1. added Co atom in a-Na2Si2O5, for q = 0, averaged over cells with only the lowest-energy site of each counted: DFT-r2SCAN (remark: this method missed its lab check; a learned potential made the glass) first-neighbour distance of the Co atom 1.83 Å